Calculated properties

r2SCAN meta-GGA gives a (010)-oriented surface of Sc2InN3 (space group Immm) (slab thickness = 9.2 Å) an average distance from each atom to its closest neighbor of 2.225 Å, a vertical distance between the film's topmost and bottommost nuclei of 6.872 Å and a minimum atomic pair distance r_min of 2.172 Å.
r2SCAN meta-GGA gives SnGeBi4Te8 (space group Cm) a calculated band gap of 0.27 eV.